Simulation summary

ZrNiSi2 (space group Pmn2_1, No. 31), (001) in-plane biaxial strain of +0.5% by DFT (PBEsol) => unit-cell edge length a 3.868 Å, cell parameter along the b axis 5.673 Å, c lattice constant 5.157 Å, theoretical density 6.049 g cm⁻³, average distance from each atom to its closest neighbor 2.449 Å, d_min(Zr–first shell) 2.686 Å
Nb2W2Mo3 (space group R3m, No. 160) by DFT (PBEsol) => unit-cell edge length a 3.017 Å, c lattice constant 43.78 Å, theoretical density 12.14 g cm⁻³, average distance from each atom to its closest neighbor 2.688 Å, d_min(Nb–first shell) 2.723 Å, longest Nb–X distance (X = first-shell neighbor) 3.017 Å